Calculations on RhIr2Al4 [No. 166] with SevenNet-l3i5 (machine-learned potential) yield an elastic stiffness coefficient c44 of 34.13 GPa, a Hill-averaged Poisson ratio of 0.377, a longitudinal sound speed in the polycrystalline material of 5.021 km s⁻¹, a transverse elastic wave velocity in the polycrystal of 2.234 km s⁻¹ and an elastic Debye temperature θ_D of 303.4 K.

Calculations on Na2AcLuS4 [No. 10] with HSE06 yield a calculated minimum vertical band gap of 3.438 eV.

With PBEsol, we obtain for LaPdO4 [P-1] (remark: without LO-TO splitting) a highest optical phonon frequency at Γ of 915 cm⁻¹.

Calculations on Ruddlesden-Popper Ba2ZrO4 [No. 139] (at 12 GPa) with HSE06+BSE yield a refractive index at 589 nm including excitonic effects of 2.180.

With RPA@PBEsol, we obtain for CrIr2 [No. 69] (remark: doubtful: it includes the strain energy of another functional's geometry) a formation energy of -0.2 eV/atom.

Calculations on KCuC2 [P4/mmm] with LDA yield a bulk modulus K of 42 GPa.

Calculations on Ge3Si [P-4m2] (at 8 GPa) with Tersoff (force field) yield a cell volume per atom of 20 Å³ per atom.

Calculations on CaZnGa3 [No. 119] with LDA yield a cell volume per atom of 18 Å³ per atom.

Calculations on SnTiSSe3 [No. 156] with BEEF-vdW yield a cell volume per atom of 26 Å³ per atom.

With LDA, we obtain for Zr2PtH2 [No. 139] a calculated bandgap of 0.0 eV.

Calculations on ordered Sr0.25Ca0.75Te0.25S0.75 [No. 38] with PBEsol yield a harmonic average of the effective mass of holes over crystal directions of 0.404 m_e, an arithmetic mean of the Voigt and Reuss shear moduli of 33.94 GPa, a VRH Young's modulus of 83.70 GPa, a maximum zone-centre phonon frequency ω_max of the modelled cell of 262.4 cm⁻¹, a SrCa3S4–SrCa3Te4 mixing energy (Cmmm endmembers as reference) of 60.69 meV per atom and a Hill-averaged Poisson ratio of 0.233.

Calculations on VTe2 [P-6m2] (+1% biaxial strain in the (0001) plane) with LDA yield a net magnetic moment μ of 0.3 μB per atom.

With PBEsol, we obtain for WRu [No. 129] a formation energy of 0.1 eV/atom.

Calculations on TaRhCoZn [No. 119] with r²SCAN yield a DOS within ~0.2 eV of E_F of 0.337 states/eV per atom and a mean Fermi velocity ⟨v_F⟩ of 5.533 10⁵ m/s.

With HSE06, we obtain for KLiMgS2 [No. 119] a calculated minimum vertical band gap of 4.477 eV.

With HSE06, we obtain for VMo4 [R-3m] (remark: without LO-TO splitting) a highest optical phonon frequency at Γ of 288 cm⁻¹.

Calculations on CsZnInBr2Cl4 [No. 5] with PBEsol yield a cell volume per atom of 33 Å³ per atom.

Calculations on ordered ZrTiAs0.5Sb0.5 [No. 107] with PET-OMAD-S (machine-learned potential) (remark: without LO-TO splitting) yield a highest optical phonon frequency at Γ of 304 cm⁻¹.

With LDA, we obtain for ZrV2S2Se4 [No. 12] a net magnetic moment μ of 0.2 μB per atom.

Calculations on LiCdP [P63mc] with optPBE-vdW yield a cell volume per atom of 20 Å³ per atom.

With r²SCAN, we obtain for SrPb5Te6 [No. 12] (at 1.5 GPa) (remark: without LO-TO splitting) a highest optical phonon frequency at Γ of 132 cm⁻¹.

With HSE06, we obtain for NiSn [No. 59] a lowest zone-centre optic mode frequency (negative when imaginary) of 79.76 cm⁻¹.

Calculations on Mo6RuAg [No. 200] with HSE06 yield a formation energy of 0.3 eV/atom.

With HSE06, we obtain for CdHg2Mn2O5 [No. 160] (remark: doubtful: it includes the strain energy of another functional's geometry) a formation energy of -1.0 eV/atom.